{"compound": "Ca3Ag2Au2", "space_group": "Cmmm", "method": "r2SCAN", "average Bader charge of Ca [e]": 1.38, "average Bader charge of Ag [e]": -1.01, "average Bader charge of Au [e]": -1.06}
{"compound": "Ba2H7Re", "space_group": "Fmm2, orthorhombic", "method": "r2SCAN", "average Bader charge of Ba [e]": 1.46, "average Bader charge of Re [e]": 0.60, "average Bader charge of H [e]": -0.50}